r2SCAN+rVV10 gives InSnNb2S4 (P3m1) an energy of formation of -0.96 eV/atom.

r2SCAN gives cubic Mg$_3$ZnTe$_4$ (magnesium zinc telluride) (P$\bar{4}$3m) an energy of formation of -0.92 eV/atom.

r2SCAN predicts that monoclinic titanium dioxide (TiO$_2$) (C2/m) has an energy of formation of -3.25 eV/atom. Measurements on TiO2 (phase not stated) find a formation enthalpy of -909 kJ/mol (298 K).

r2SCAN gives TlCuZn6Be6S14 (R3) an energy of formation of -0.92 eV/atom.

r2SCAN+rVV10 gives monoclinic CsSc$_3$O$_5$ (cesium scandium oxide) (C2/m) an energy of formation of -3.47 eV/atom.

r2SCAN predicts that rhombohedral CaThB$_2$O$_6$ (R$\bar{3}$) has an energy of formation of -3.26 eV/atom.

r2SCAN+rVV10 predicts that Ba2HfS4 (I4/mmm) has an energy of formation of -2.27 eV/atom.

r2SCAN gives orthorhombic LuGe$_2$O$_5$F (Pnma) an energy of formation of -2.54 eV/atom.